Simulation summary

Q: What does HSE06+D3(BJ) give for In2Sb4S8ClF (Cm, No. 8) (remark: doubtful: it includes the strain energy of another functional's geometry)?
A: The energy of mixing from InSb2S4F and InSb2S4Cl in the C2/m structure is 4.579 meV/atom.